First-principles data

An ordered monolayer of the phosphonic acid C11H25O4P (R-PO(OH)2 → RPO3H* + H*, R = 11-hydroxyundecyl, H* on a surface anion) on TiO₂ (anatase, (101) surface, no adsorbates) (2.58 molecules per nm², 1 per cell) was studied in BEEF-vdW on rev-vdW-DF2 geometries (remark: not checked against measurements), where its reaction energy per molecule relative to the uncoated surface and gas-phase molecules (negative = favorable) equals -2.37 eV.
Within DD-r2SCAN, vanadium (V, which isn't a vacancy) on Hf's site in monoclinic HfO2 (space group P21/c) (net spin 0 μB at charge +1 and 1 μB at charge 0) (remark: the host also self-traps holes; such values missed their lab check) is found to have a photoluminescence linewidth at 0 K for recombination of a valence-band hole with the defect in charge state 0 of 0.45 eV.
Within rev-vdW-DF2, SiH₂Cl₂* → SiHCl₂* + H* on the Si-terminated Mo₃Si(110) surface is found to have a Si-H separation at the saddle point for the dissociating bond of 2.28 Å, an abs(ν_imag) at the TS, rigid slab of 476 1/cm, a net QTAIM charge on the adsorbate in the transition state of -0.63 e and a zero-point energy correction to the forward activation energy of -0.06 eV.
Within PBEsol on r2SCAN geometries, one impact of a neutral 35 eV Ar atom on uncovered Mo(110) substrate (incident along the normal, on a line that passes 0.87 Å from Mo at the top and 0.84 Å from Mo 2.1 Å below the top, slab at 0 K, at the moment of the greatest force on the projectile) (remark: not checked against measurements; one trajectory, not a mean) is found to have a potential energy U, with U = 0 for the slab at rest and the projectile infinitely far away of 18.16 eV.
Within rev-vdW-DF2, SiHCl₃ on the (111) surface of copper (remark: this method missed its lab check) is found to have an E_ads (negative if bound) of -0.37 eV and an energy of formation from HCl(g), SiH₄(g) and H₂(g) of -2.79 eV.
one added water molecule (whole or as two hydroxyls) in amorphous Ga-Zn oxide (Ga:Zn = 2:1) (at a site beside a void where it rests at charge 0 as a whole molecule, with O bonded to Zn at 2.14 Å, Fermi level at the conduction band minimum, against water vapour) was studied in r2SCAN (remark: a learned potential made the glass; not checked against measurements, and a related check on crystals missed; without dispersion; one site in one model), where its defect formation energy E^f[X^q] for q = 0 equals -0.84 eV.
pyridine adsorbed on TiN(111), with a full layer of O in the places of the next N (coverage 1.08 per nm², intact) was studied in rev-vdW-DF2 (remark: an idealized termination; a bond of the surface opens), where its d_min(N_ads-Ti_surf) equals 2.09 Å.
Within r2SCAN, hafnium-site magnesium in hafnium zirconate (space group Pc) (net spin 0 μB at charge 0 and 1 μB at charge -1) (remark: the same atoms are lower as another defect; one charge is never the lowest (negative U); one vibration describes it poorly; the host also self-traps holes; such barriers missed their lab check, and real ones can be far lower) is found to have a hole capture barrier E_b (classical, CCD, initial charge state q = -1) of 0.55 eV.
A Ga atom (bonded to 4 O at 1.79 to 1.94 Å) in amorphous InGaZnO_x (In/Ga/Zn molar ratio 1/2/1) (defect-free, quenched sample 4) was studied in HSE06 on r2SCAN geometries (remark: such values missed their lab check; a learned potential made the glass; the sign means little, as η is near 1), where its nuclear quadrupole coupling constant C_Q of ⁷¹Ga equals -20.7 MHz.
the gas-phase ion-pair formation e⁻ + Ta(vinyl)F4 → Ta(vinyl)F3⁺ + F⁻ + e⁻ was studied in PBE0-D3(BJ)//ωB97X-D3(BJ) (remark: not checked against measurements), where its 0 K thermochemical limit for the reaction equals 9.58 eV.
CH₂CH(ads) → CH₂(ads) + CH(ads) on TiSi(210) (Si termination, cell axes b < c < a) was studied in optB88-vdW//rev-vdW-DF2 (remark: the same calculation in rev-vdW-DF2 missed its lab check), where its barrier height from the adsorbed reactant to the transition state equals 1.51 eV.
HBr adsorbed on bare Pd(111) (coverage 0.95 per nm², reacted: split into Br (on Pd) and H (on Pd), 1 Br-H bond opened) was studied in r2SCAN+rVV10, where its non-local van der Waals contribution to the adsorption energy equals -0.28 eV.
A complex of a carbon interstitial and carbon on the silicon site in 4H-carborundum (4H polytype, charge -1, Cs symmetry, atom: one of the defect's two C, with 3 C as neighbours) was studied in r2SCAN, where its on-site force constant along the stiffest axis (all other atoms fixed) equals 48.3 eV/Å², its on-site force constant along the intermediate principal axis (all other atoms fixed) equals 22.4 eV/Å² and its self-force constant along the softest principal axis with the rest of the lattice frozen equals 14.2 eV/Å².
filled beta-Mn-type Mo₃Ni₂N (r2SCAN structure) was studied in PBEsol + Boltzmann transport with a constant relaxation time (remark: the same calculation in r2SCAN missed its lab check on Hall coefficients for a constant mean free path; may not be converged), where its weak-field ordinary Hall coefficient at 295 K equals 2.19 ×10⁻¹⁰ m³/C.
a free-standing (010) film of 6 cation layers cut from monoclinic (P21/c) ZrO2 (with 1 H2O taken up on each face per 27 Å² cell) was studied in r2SCAN+rVV10 (remark: this method missed its lab check), where its specific surface energy (mean of both faces, relative to the crystal and free H2O at 0 K) equals 0.76 J/m^2 and its ΔE_ads per H₂O vs. the bare slab (exothermic if negative) equals -1.415 eV.
Within r2SCAN, an In atom (bonded to 6 O at 2.14 to 2.37 Å) in amorphous InGaZnO_x (In/Ga/Zn molar ratio 2/1/2) (defect-free, quenched sample 4) (remark: such values missed their lab check, which had only other elements; a learned potential made the glass) is found to have a ¹¹⁵In NMR quadrupolar coupling parameter C_Q of 155 MHz and an EFG tensor asymmetry of 0.57.
Within LAK + Boltzmann transport with a constant mean free path, HfIr₃ intermetallic (space group Pm3̄m) (r2SCAN structure) (remark: the same calculation in r2SCAN missed its lab check) is found to have a single-band carrier concentration at 295 K from the absolute value of the mean R_H of 3.30 ×10²² cm⁻³ and a 295 K Hall mobility per nm of MFP of 2.13 cm² V⁻¹ s⁻¹.
A gain peak (mostly the As-H stretch of AsH2 bonded to Ge) in the infrared difference spectrum (after less before, reacting groups only, field normal to the surface, 20 cm-1 line width) of the step AsH3(g) → AsH2* + H* (at two bonded surface atoms (bare Ge and bare Ge)) on otherwise H-covered Ge(110) (1.4 nm² cell) was studied in r2SCAN+rVV10 (remark: the product may have lower forms), where its harmonic normal-mode frequency equals 2193 1/cm.
Within r2SCAN-D4/SMD//B3LYP-D4, the aqueous reaction H3PO4 + H8O12Si4 (SMILES O[Si]1(O)O[Si](O)(O)O[Si](O)(O)O[Si](O)(O)O1) → Si(OH)2(OP(O)(OH)2)(OSi(OH)2(OSi(OH)2(OSi(OH)3))) (undissociated molecules at 1 mol/L in pure water, no explicit solvent) (remark: checked against only a few measurements) is found to have a Δ_rG(25 °C) of -7.8 kJ mol⁻¹.
gaseous HfCl2(OMe)2⁺ (doublet, cation of: dichlorodimethoxohafnium) was studied in ωB97X-D3(BJ), where its lowest sum of Hirshfeld atomic spin populations over one methoxido ligand equals 0.03 and its maximum Hirshfeld spin on an individual OCH₃ fragment equals 0.95.
Within transition-state theory on HSE06-D3(BJ)//r2SCAN+rVV10, HfCl4 adsorbed on hydroxylated h-La₂O₃(0001) with 10.0 OH nm⁻² (1.20 nm² cell) (remark: not checked against measurements; includes a rearrangement of the surface; the slab has a lower form; the surface has many forms, and lower ones may exist) is found to have an Arrhenius parameter E_a of molecular desorption at 250 °C of 4.14 eV, a base-10 logarithm of the rate constant for desorption of the intact molecule in s⁻¹ at 150 °C of -30.4, a base-10 logarithm of the rate constant for desorption of the intact molecule in s⁻¹ at 250 °C of -20.9, a base-10 logarithm of the rate constant for desorption of the intact molecule in s⁻¹ at 350 °C of -14.5 and a base-10 logarithm of the rate constant for desorption of the intact molecule in s⁻¹ at 450 °C of -9.9.
the tetragonal polymorph of HfO₂ (P42/nmc) with 25% of its cations replaced by Zr so that one cation plane normal to the polar phase's a axis is filled before the adjacent one is started (stress-free, Hf24Zr8O64 cell) was studied in PBEsol (remark: the same calculation in r2SCAN+rVV10 missed its lab check), where its energy referenced to the polar Pca21 structure equals 63.1 meV per formula unit.
Within r2SCAN+rVV10, a surface Ti atom (bonded to 6 Si, and to O of the adsorbate; level with the adsorbate-free surface's top heavy atom) beside reacted N2O (split into N2 (on Ti) and O (on Si and Ti)) on bare C54-TiSi2(001) (coverage 0.64 per nm²) (remark: the thin slab distorts; the surface is metastable, as it has a lower form; other products may be lower) is found to have a min. Ti-Si bond distance of 2.55 Å, a Ti-Si bond length (max) of 2.95 Å and a Ti–O bond length to the adsorbate of 1.88 Å.
Within optB88-vdW//rev-vdW-DF2, the reaction CCO* → CO* + C* on Ir(111) precovered with 3.9 CO per nm² (1.03 nm² cell) (remark: the same calculation in rev-vdW-DF2 missed its lab check on clean surfaces' barriers) is found to have a barrier height from the adsorbed reactant to the transition state of 0.71 eV, a reverse activation barrier from the separately adsorbed products of 1.19 eV and a transition-state destabilization relative to the clean surface, both energies referenced to the gas (positive = less stable) of 0.34 eV.